An O atom (bonded to 2 In and 1 Ga; to 3 In and 1 Ga without the defect; 2.34 Å from the defect) at an O vacancy holding two H (charge 0; as two H on metals; the missing O was bonded to 2 In and 1 Ga; nearest metals Ga at 1.8 Å, In at 2.3 Å, Zn at 2.8 Å, In at 2.9 Å and Zn at 3.5 Å) in a-InGaZnO₄ (cooling rate 270 K/ps) was studied in HSE06 on r2SCAN geometries (remark: such values missed their lab check; a learned potential made the glass; includes a lasting rearrangement of the glass), where its ¹⁷O C_Q equals 5.56 MHz.